First-principles data

At the DFT (PBE) level, ordered MgS₀.₂₅Se₀.₇₅ (Cm, No. 8) (Cm order with 46% unlike pairs) (remark: doubtful: it includes the strain energy of another functional's geometry) shows a ΔE relative to the Pm configuration of -0.160 meV per atom. According to DFT-LDA, In2SeS (Pnma) (remark: doubtful: it includes the strain energy of another functional's geometry) has a ΔE relative to the Pm configuration of 0.530 meV per atom.